Within r²SCAN+rVV10, monoclinic NiN$_{6}$H$_{12}$O$_{4}$ (space group No. 12) (+3.6% uniaxial strain along [010]) is found to have a longest H–X distance (X = first-shell neighbor) of 1.022 Å and a mean strain normal to the load axis of -0.724 %.